Computed values

| crystal | case | functional | remark | log10 of the equilibrium fractional coverage by the intact molecule at 400 °C, ignoring reactions |
|---|---|---|---|---|
| amorphous SiO2 surface bearing 4.1 OH groups per nm² | MoCl5 adsorbed on a full inhibitor layer of dichlorodimethylsilane (bound by SiMe2Cl2 + H* → SiC2H6Cl* + HCl; 2.8 per nm²), 1.45 nm² cell, gas at 10 Pa | transition-state theory on r²SCAN+rVV10 | not checked against measurements; one patch of a glass that a learned potential made; the slab has a lower form; with estimated vibrations | -9.7 |